180° ferroelectric domain wall lying in the (11-20) plane of wurtzite GaP, (11-20) armchair IDB, ε$_{xx}$ = ε$_{yy}$ = +3% with z ∥ c
functional: r²SCAN+rVV10
d$_{mean}$(Ga) inside a domain: 2.394 Å
l$_{av}$(Ga), domain wall: 2.394 Å
mean gallium bond length at the transition state of the moving domain wall: 2.385 Å